{"formula": "BiCs3O3", "sg": "P213", "xc": "r²SCAN and r²SCAN+rVV10", "maximum polar LO phonon wavenumber [cm⁻¹]": 607}
{"formula": "AsBiSe3", "sg": "R3m", "xc": "r²SCAN+rVV10", "E above hull [meV atom⁻¹]": 53, "cohesive energy [eV/atom]": 2.98, "mass per unit volume [g/cm³]": 6.66, "formation energy with SOC [eV/atom]": -0.184}
{"formula": "CoCuPtS4", "sg": "Imma", "case": "electron transport", "xc": "r²SCAN+SOC", "remark": "The undoped crystal's own electrons and holes change the coefficient by 10 μV/K or more up to 10¹⁸ per cm³ at 600 K and up to 10¹⁹ at 900 K, and the second set's often at heavier doping and lower temperature too. Those values hang on the gap, and on giving electrons and holes the same relaxation time. r2SCAN usually makes a gap too narrow. HSE06 gives these bands a gap of 1.16 eV", "thermopower S with 1e+18 carriers/cm³ at 300 K [μV/K]": -585, "thermopower S with 1e+19 carriers/cm³ at 300 K [μV/K]": -389, "thermopower S with 1e+20 carriers/cm³ at 300 K [μV/K]": -209, "thermopower S with 1e+21 carriers/cm³ at 300 K [μV/K]": -87}
{"formula": "zinc tantalate", "sg": "Imm2", "case": "electron transport", "xc": "HSE06+SOC", "thermopower S with 1e+18 carriers/cm³ at 900 K [μV/K]": -740, "thermopower S with 1e+19 carriers/cm³ at 900 K [μV/K]": -542, "thermopower S with 1e+20 carriers/cm³ at 900 K [μV/K]": -344, "thermopower S with 1e+21 carriers/cm³ at 900 K [μV/K]": -152}
{"formula": "Ba4N4Zr", "sg": "P-1", "case": "at 300 K", "xc": "r²SCAN", "Λ_median of heat-carrying phonons [nm]": 5.8, "median heat-carrier speed [km/s]": 1.9, "median lifetime of heat-carrying phonons [ps]": 3.5}
{"formula": "scheelite-type lutetium orthovanadate", "sg": "I41/a", "case": "holes", "xc": "r²SCAN+SOC", "(S²σ/τ)_max at T = 300 K [×10¹⁰ W/(m K² s)]": 18, "(S²σ/τ)_max at T = 600 K [×10¹⁰ W/(m K² s)]": 32, "(S²σ/τ)_max at T = 900 K [×10¹⁰ W/(m K² s)]": 35}
{"formula": "keatite (SiO2)", "sg": "P43212", "case": "electrons", "xc": "HSE06+SOC", "thermopower S with 1e+18 carriers/cm³ at 300 K [μV/K]": -410, "thermopower S with 1e+19 carriers/cm³ at 300 K [μV/K]": -218, "thermopower S with 1e+20 carriers/cm³ at 300 K [μV/K]": -70}
{"formula": "B2InO6Sc", "sg": "R-3", "case": "at 600 K", "xc": "r²SCAN", "frequency below which phonons contribute 50% of κL [cm⁻¹]": 86, "frequency below which phonons contribute 90% of κL [cm⁻¹]": 244}
{"formula": "hexagonal strontium aluminate", "sg": "P63", "xc": "r²SCAN", "compressive thermal stress along a per unit temperature rise in a fixed cell at 300 K [MPa/K]": 1.4, "∂Pb/∂T at constant strain at 300 K [MPa/K]": 1.4, "c-axis thermal pressure coefficient at 300 K [MPa/K]": 1.4}
{"formula": "Nb2Rh2InSb", "sg": "I-42d", "case": "electrons", "xc": "HSE06+SOC", "(S²σ/τ)_max at T = 300 K [×10¹⁰ W/(m K² s)]": 7.9, "(S²σ/τ)_max at T = 600 K [×10¹⁰ W/(m K² s)]": 19, "(S²σ/τ)_max at T = 900 K [×10¹⁰ W/(m K² s)]": 31}
{"formula": "alpha-aluminum hydride", "case": "holes", "xc": "r²SCAN+SOC", "thermopower S with 1e+18 carriers/cm³ at 900 K [μV/K]": 894, "thermopower S with 1e+19 carriers/cm³ at 900 K [μV/K]": 696, "thermopower S with 1e+20 carriers/cm³ at 900 K [μV/K]": 497, "thermopower S with 1e+21 carriers/cm³ at 900 K [μV/K]": 297}
{"formula": "skutterudite rhodium triarsenide", "xc": "r²SCAN+SOC", "remark": "The undoped crystal's own electrons and holes change the coefficient by 10 μV/K or more up to 10¹⁸ per cm³ at 300 K, up to 10¹⁹ at 600 K and up to 10¹⁹ at 900 K, and the second set's often at heavier doping and lower temperature too. Those values hang on the gap, and on giving electrons and holes the same relaxation time. r2SCAN can close a real gap. HSE06 gives these bands a gap of 0.04 eV", "relaxation-time-normalized electrical conductivity of the undoped crystal at 300 K [×10¹⁸ per Ω m s]": 1.1, "relaxation-time-normalized electrical conductivity of the undoped crystal at 600 K [×10¹⁸ per Ω m s]": 3.2, "relaxation-time-normalized electrical conductivity of the undoped crystal at 900 K [×10¹⁸ per Ω m s]": 5.8}
{"formula": "As2CuYZn", "sg": "P3m1", "case": "holes", "xc": "r²SCAN+SOC", "remark": "The undoped crystal's own electrons and holes change the coefficient by 10 μV/K or more up to 10¹⁸ per cm³ at 300 K, up to 10¹⁹ at 600 K and up to 10²⁰ at 900 K, and the second set's often at heavier doping and lower temperature too. Those values hang on the gap, and on giving electrons and holes the same relaxation time. r2SCAN usually makes a gap too narrow. HSE06 gives these bands a gap of 0.37 eV", "(PF/τ)_max (300 K, abs(S) ≥ 100 μV/K) [×10¹⁰ W/(m K² s)]": 3.6, "(PF/τ)_max (600 K, abs(S) ≥ 100 μV/K) [×10¹⁰ W/(m K² s)]": 17, "(PF/τ)_max (900 K, abs(S) ≥ 100 μV/K) [×10¹⁰ W/(m K² s)]": 40}
{"formula": "Li2O6PaW", "sg": "P-1", "xc": "r²SCAN", "per-axis rms displacement of Li atoms from equilibrium at 0 K [Å]": 0.087, "per-axis rms displacement of Pa atoms from equilibrium at 0 K [Å]": 0.027, "per-axis rms displacement of W atoms from equilibrium at 0 K [Å]": 0.027, "per-axis rms displacement of O atoms from equilibrium at 0 K [Å]": 0.060}
{"formula": "Pd3Rb2S4", "sg": "Fmmm", "case": "electron transport", "xc": "HSE06+SOC", "thermopower S with 1e+18 carriers/cm³ at 300 K [μV/K]": -608, "thermopower S with 1e+19 carriers/cm³ at 300 K [μV/K]": -411, "thermopower S with 1e+20 carriers/cm³ at 300 K [μV/K]": -228, "thermopower S with 1e+21 carriers/cm³ at 300 K [μV/K]": -82}
{"formula": "CuHfSi2", "sg": "P4/nmm", "xc": "PBEsol+SOC", "bulk resistivity at room temperature [uOhm cm]": 20.0}
{"formula": "AgAlSnTe4", "sg": "I-4", "case": "at 600 K", "xc": "r²SCAN+rVV10", "Λ_median of heat-carrying phonons [nm]": 27, "median heat-carrier speed [km/s]": 1.5, "median lifetime of heat-carrying phonons [ps]": 17}
{"formula": "GaGeLiO4", "sg": "R-3", "xc": "r²SCAN", "rms displacement of O along c at 298 K [Å]": 0.089, "rms displacement of O perpendicular to c at 298 K [Å]": 0.102}
{"formula": "O4S3Y4", "sg": "Amm2", "case": "holes", "xc": "r²SCAN+SOC", "thermopower S with 1e+18 carriers/cm³ at 900 K [μV/K]": 672, "thermopower S with 1e+19 carriers/cm³ at 900 K [μV/K]": 474, "thermopower S with 1e+20 carriers/cm³ at 900 K [μV/K]": 278, "thermopower S with 1e+21 carriers/cm³ at 900 K [μV/K]": 102}
{"formula": "monoclinic copper(II) fluoride", "sg": "P21/c", "case": "at 300 K", "xc": "r²SCAN", "phonon thermal conductivity [W/mK]": 6.5, "lattice thermal conductivity κ_pure of isotopically pure material [W/mK]": 6.5, "polycrystalline lattice thermal conductivity (100 nm grain size) [W/mK]": 5.5, "thermal diffusivity of the lattice [mm²/s]": 2.1, "isochoric heat capacity per unit volume [MJ/(m³ K)]": 3.07, "mode-heat-capacity-weighted average anharmonic linewidth as a percentage of frequency": 3.0}
{"formula": "InSeTeY", "sg": "R3m", "xc": "r²SCAN and r²SCAN+rVV10", "clamped-ion dielectric permittivity ε(∞)": 9.73, "ionic contribution to the dielectric constant": 14.9, "optical refractive index": 3.12, "birefringence δ": 0.279, "sub-gap reflectivity R": 0.265, "clamped-ion polarisability [Å³ per formula unit]": 22.1}
{"formula": "AlFO4Se", "sg": "C2/c", "xc": "r²SCAN", "maximum phonon wavenumber [cm⁻¹]": 1017, "highest zone-centre LO frequency [cm⁻¹]": 1017, "average phonon frequency ⟨ω⟩ [cm⁻¹]": 442, "Debye temperature from the mean phonon frequency [K]": 849, "largest phonon band gap [cm⁻¹]": 188, "zero-point vibrational energy [meV atom⁻¹]": 82.3}
{"formula": "Cu2S2Se2SnZn", "sg": "Fmm2", "case": "electron transport", "xc": "HSE06+SOC", "thermopower S with 1e+18 carriers/cm³ at 900 K [μV/K]": -399, "thermopower S with 1e+19 carriers/cm³ at 900 K [μV/K]": -232, "thermopower S with 1e+20 carriers/cm³ at 900 K [μV/K]": -129}
{"formula": "AgFe2GaTe4", "sg": "I-42m", "case": "at 300 K", "xc": "r²SCAN+rVV10", "a-axis lattice thermal conductivity of a single 100 nm grain [W/mK]": 2.1, "b-axis κph within one 100 nm crystallite [W/mK]": 2.1, "intragranular κ_lat along the c axis (grain size 100 nm) [W/mK]": 2.0}